Simulation summary

| Crystal | Symmetry | Case | Functional | Remark | Result |
|---|---|---|---|---|---|
| Ga5As4Sb | Cm | - | DFT-PBEsol | - | lattice parameter a 13.53 Å; lattice constant b 4.091 Å; cell length c 9.997 Å |
| InGaS₂Te | Imm2, #44 | - | DFT-r2SCAN | - | V/N 29.0 Å³/atom |
| CuAg₃I₄ | P4̄3m, #215 | - | WC | - | V/N 31.6 Å³/atom |
| LaMn₂Si₂ | I4/mmm, #139 | (1 0 1)-oriented surface, 7.5 Å film | DFT-PBE | - | workfunction 4.37 eV |
| Cs₂InAlBr₄Cl₂ | I4/mmm, #139 | (1 0 0)-oriented surface, 7.9 Å film | DFT-PBEsol | doubtful: the cells may differ in a second way, such as a distortion that only some of them made, so their differences needn't come from the stated change | electron affinity χ 2.48 eV |
| CaIn | I4/mmm | - | DFT-PBEsol | - | lattice parameter a 7.249 Å; cell length c 8.306 Å |
| Li2AgSb | Cmcm | (100) surface, 12.1 Å film | DFT-PBE | - | E_surf 0.38 J/m² |
| Sc3In2N5 | I4/mmm | (110) surface, 6.8 Å film | DFT-PBEsol | - | electron affinity χ 2.95 eV |
| BiSbSeTe₂ | R3m, #160 | - | PBEsol+D3(BJ) | - | formation energy per atom -0.21 eV/atom |
| BaSrTi2O6 | Cm | Zr substituting for Ti (site 1 of 2), 1 in 6 | DFT-PBEsol | - | lattice parameter a 5.631 Å; lattice constant b 5.627 Å; cell length c 8.002 Å; average distance from the impurity site to the 6 nearest atoms 2.070 Å; per-atom volume change ΔV/V0 2.878 % |
| Al₂SeS | Pmn2₁, #31 | - | PET-MAD-S 1.6+D3(BJ) (machine-learned potential) | - | formation energy per atom -0.86 eV/atom |
| GeSi₃O₈ | C2, #5 | neutral O self-interstitial, 24-atom cell, from the pure elements | DFT-r2SCAN | - | E_form 2.04 eV |